{"formula": "AlN", "sg": "Fm-3m", "case": "-0.8% biaxial strain in the (111) plane", "xc": "MEAM (force field)", "strain energy per atom [meV atom⁻¹]": 2.488, "mean in-plane stress (negative in compression) [GPa]": -5.944}
{"formula": "SnSiO4", "sg": "P2", "case": "+0.8% biaxial strain in the (100) plane", "xc": "DFT-PBEsol", "strain energy per atom [meV atom⁻¹]": 0.179, "mean in-plane stress (negative in compression) [GPa]": 0.448}